First-principles data

Li3VS3Se (space group R3m) by vdW-DF3-opt1 (remark: doubtful) → hole mass (harmonic mean over directions) 1.776 m_e
NaIH6 (space group R-3m) by DFT-r2SCAN → hole mass (harmonic mean over directions) 0.543 m_e
MnPtO3 (space group R-3) by DFT-HSE06 (remark: doubtful) → hole mass (harmonic mean over directions) 2.024 m_e
ordered Mg0.25Hg0.125Zn0.625Te (space group P3m1) by DFT-PBEsol → hole mass (harmonic mean over directions) 0.233 m_e, shear modulus (Hill average) 17.69 GPa, Young's modulus (Hill average) 46.87 GPa, elastic constant C11 69.81 GPa, elastic constant C12 33.15 GPa